Calculated properties

Calculations on Zn25Cd2 (No. 12) (near pair) with r2SCAN+D3(BJ)+SOC yield a N(E) within ~0.4 eV of E_F of 0.195 states/eV per atom.
With DFT-r2SCAN, we obtain for PdAu7Ag4 (No. 2) a N(E) within ~0.4 eV of E_F of 0.261 states/eV per atom.
With DFT-HSE06, we obtain for Mo at the Ti position (MoTi) (site 1 of 5) in Ti5Ga11 (No. 99) (doped with 10% molybdenum) a N(E) within ~0.4 eV of E_F of 0.304 states/eV per atom.
Calculations on Ag substituting for Cu in V5Cu (C2/m) (1 in 4) with MS-B86bl yield a N(E) within ~0.4 eV of E_F of 1.119 states/eV per atom.